{"formula": "strontium nickelate (SrNiO₃)", "sg": "P6₃mc", "xc": "SOGGA", "computed VBM–CBM gap [eV]": 1.2}
{"formula": "Co-Pt-Ni-Al compound Co₂PtNi₃Al₆", "sg": "P2/m", "case": "(100) slab, 18.3 Å thick layer", "xc": "r²SCAN", "average nearest-neighbor distance [angstrom]": 2.472, "slab thickness between the outermost nuclei [angstrom]": 16.66, "smallest interatomic separation [angstrom]": 2.419}
{"formula": "indium gallium aluminum nitride (InGa₆AlN₈)", "sg": "F4̄3m", "case": "neutral nitrogen monovacancy (VN) (next to 3 Ga and 1 In), 32-atom simulation cell", "xc": "LDA", "remark": "doubtful: the moment doesn't fit the electron count, so bands are partly filled on this k-mesh", "total magnetic moment per cell [μB]": 0.553, "largest local magnetic moment (spin contribution) [μB]": 0.050}
{"formula": "Hf₂ZrS₄Te₂", "sg": "C2/m", "xc": "rev-vdW-DF2", "remark": "doubtful: it includes the strain energy of another functional's geometry", "ΔHf [eV/atom]": -1.4}
{"formula": "Pd-Ni-Pt compound Pd₄NiPt₄", "sg": "I4/mmm", "xc": "HISS", "computed VBM–CBM gap [eV]": 0.0}
{"formula": "rubidium oxide (RbO₈)", "sg": "C2/m", "case": "(100) slab, 10.5 Å thick layer", "xc": "PBEsol", "average nearest-neighbor distance [angstrom]": 1.413, "slab thickness between the outermost nuclei [angstrom]": 10.23, "smallest interatomic separation [angstrom]": 1.221}
{"formula": "Ba-Ag-Cu compound Ba₂AgCu", "sg": "P1̄", "case": "neutral barium monovacancy (VBa) (7-fold site), 32-atom simulation cell", "xc": "r²SCAN", "DOS near EF (about ±0.4 eV) [states/eV per atom]": 0.707}
{"formula": "potassium scandium selenide (KScSe₂)", "sg": "R3m", "case": "(112̄0) slab, 13.8 Å thick layer", "xc": "optB88-vdW", "E_vac − E_CBM [eV]": 3.0}
{"formula": "KMgSbCl6", "sg": "P312", "xc": "optB86b-vdW", "computed width of the largest electronic gap close to EF [eV]": 3.418, "computed energy gap between occupied and unoccupied states [eV]": 3.418}
{"formula": "palladium silicide (Pd₂Si)", "sg": "P31m", "case": "palladium-site copper (CuPd) (4-fold site), 1 of 18 replaced", "xc": "PBEsol", "DOS near EF (about ±0.4 eV) [states/eV per atom]": 0.183}
{"formula": "Ta2Co3Au2", "sg": "R-3m", "xc": "MACE-MPA-0 (machine-learned potential)", "G_Hill [GPa]": 54.68, "modulus of elasticity (Hill average) [GPa]": 147.2, "elastic stiffness constant C11 [GPa]": 246.1, "elastic stiffness constant C12 [GPa]": 143.4, "elastic stiffness constant C13 [GPa]": 105.4, "elastic stiffness constant C33 [GPa]": 238.9}
{"formula": "palladium tin selenide (PdSnSe₄)", "sg": "C2/m", "xc": "r²SCAN+D3(BJ)", "computed energy gap between occupied and unoccupied states [eV]": 0.134}